DFT results

a 3-atom Al cluster on hydroxylated monoclinic HfO2(-111), with 2.3 terminal OH and 2.3 bridging OH per nm², unreacted with the surface
functional: r2SCAN+rVV10
remark: this method missed its lab check; rests on an intact structure that is metastable against reacting with the surface
total energy difference, heaped or upright configuration minus flat-lying configuration: 0.18 eV

adsorbed zinc cluster of 6 atoms on clean GaN(10-10), unreacted with the surface
functional: rev-vdW-DF2
remark: the same calculation in r2SCAN+rVV10 missed its lab check; a larger cell may hold a lower, longer shape
total energy difference, heaped or upright configuration minus flat-lying configuration: 0.32 eV

a 2-atom Sb cluster on monolayer 1T-HfS2, unreacted with the surface
functional: GGA-PBEsol
remark: the same calculation in r2SCAN+rVV10 missed its lab check
total energy difference, heaped or upright configuration minus flat-lying configuration: 0.12 eV

a 5-atom Re cluster on α-cristobalite SiO2(101) with 2.4 OSiMe3 and 2.4 OH per nm², unreacted with the surface
functional: r2SCAN+rVV10
remark: this method missed its lab check; may include a change of the surface itself; an atom lies within the surface; a lower flat form between the capping groups may have been missed; rests on an intact structure that is metastable against reacting with the surface; the flat form may be barely stable, or a saddle; the flat form isn't level
total energy difference, heaped or upright configuration minus flat-lying configuration: -3.22 eV

cobalt cluster (n = 2) on a bare monoclinic-phase WO3(001) substrate, unreacted with the surface
functional: GGA-PBEsol
remark: the same calculation in r2SCAN+rVV10 missed its lab check; an atom lies within the surface
total energy difference, heaped or upright configuration minus flat-lying configuration: -0.21 eV

adsorbed platinum cluster of 6 atoms on clean RuAl(110), unreacted with the surface
functional: GGA-PBEsol
remark: the same calculation in r2SCAN+rVV10 missed its lab check; a larger cell may hold a lower, longer shape
total energy difference, heaped or upright configuration minus flat-lying configuration: 1.06 eV